the N-terminated rock-salt TaN(111) / CsCl-type RuAl(110) junction (listed from the bottom up, matched at 12:8 surface cells, strained by up to 2.2%, each crystal's close-packed rows turned from the last one's by 8°) was studied in r2SCAN meta-GGA (remark: an idealized interface), where its net Q_Bader/A of the bottom TaN equals -5.0 e/nm² and its net Bader charge per area of the upper RuAl equals 5.0 e/nm².